First-principles data

Crystal & Space group & Theory & Remark & Result \\
\hline
hexagonal CoTi₃Hf₃Sb₂ & No. 189 & r2SCAN & - & stiffness matrix element C33 201.3 GPa; stiffness matrix element C44 79.59 GPa; VRH Poisson's ratio 0.267; longitudinal acoustic velocity (polycrystalline average) 4.870 km/s; transverse sound velocity vt of the polycrystalline aggregate 2.744 km/s; θD from elastic constants 340.7 K \\
monoclinic Na₆Si₂O₇ (hexasodium disilicate) & No. 12 & MACE-MPA-0 (machine-learned potential) & without LO-TO splitting & highest Γ-point phonon frequency 1030 1/cm \\
tetragonal CdAgCsS₂ & No. 119 & BLYP & - & frequency of the lowest Γ-point optical mode (negative values denote imaginary frequencies) 37.24 1/cm \\
Sr6N2BiP & Fm-3m & PBEsol & doubtful: the gap is so narrow that the bands may be inverted & hole effective mass (harmonic mean over directions) 0.173 m0 \\